Simulation summary

Crystal; Case; Functional; Q_O (Bader, single atom at r = 2.2 Å from the defect centre) [e]; Q_O (Bader, single atom at r = 2.3 Å from the defect centre) [e]; Q_O (Bader, single atom at r = 2.4 Å from the defect centre) [e]; Q_O (Bader, single atom at r = 2.5 Å from the defect centre) [e]; Q_O (Bader, single atom at r = 2.8 Å from the defect centre) [e]; Q_Hf (Bader, single atom at r = 3.1 Å from the defect centre) [e]
baddeleyite-type HfO2; substitutional S on the O site next to substitutional Sn on the Hf site (S_O–Sn_Hf), O site (3 × Hf, 2.04–2.14 Å), q = 0; r²SCAN; -1.30; -1.35; -1.30; -1.32; -1.34; 2.58